We ran DFT (r2SCAN) on TiZn5 (Cmmm) and found that its B_0 is 104 GPa. We ran DFT (r2SCAN) on Cs7O (P-6m2) and found that its modulus of elasticity in shear is 0.8 GPa, its Young's modulus is 2.1 GPa, its ν is 0.32, its crystal density is 2.09 g/cm³, its K is 2.0 GPa and its elastic anisotropy (universal index) is 0.00. We ran r2SCAN+rVV10 on Ac2MgNpS6 (P21/c) and found that its Bader partial charge averaged over Mg sites is 1.71 e, its Bader partial charge averaged over Ac sites is 2.11 e, its Bader partial charge averaged over Np sites is 2.01 e and its Bader partial charge averaged over S sites is -1.32 e. We ran hybrid DFT (HSE06) on C3N3OTl (C2/c) and found that its calculated minimum direct energy gap is 2.85 eV, its calculated E_g^SOC is 2.83 eV and its calculated lowest direct bandgap including spin-orbit interaction is 2.83 eV.